Q: What does r2SCAN+rVV10 give for free-standing monolayer 1H-MoS2 with one Nb_Mo substitutional defect and one adsorbed Cs atom (activated state for permeation through the membrane)?
A: The nearest-neighbour Cs–Mo distance is 2.80 angstrom and the distortion energy of the sheet is 9.71 eV.